DFT results

CoLaSrH₆ (No. 216), neutral Co-site vacancy (VCo), 36-atom cell by r²SCAN (remark: doubtful) -> net spin moment of the cell 5 μB